Computed values

We ran ωB97M-V//ωB97X-D3(BJ) on the gas-phase ion-pair formation e⁻ + IrCp(NH3) → IrCp⁻ + NH3⁺ + e⁻ (remark: not checked against measurements) and found that its reaction threshold energy from thermochemistry at 0 K is 10.62 eV. We ran PBE0-D3(BJ)//ωB97X-D3(BJ) on F⁻ formation from gaseous TaH2F by electron-induced ion-pair dissociation, leaving TaH2⁺ (remark: not checked against measurements) and found that its reaction threshold energy from thermochemistry at 0 K is 10.97 eV.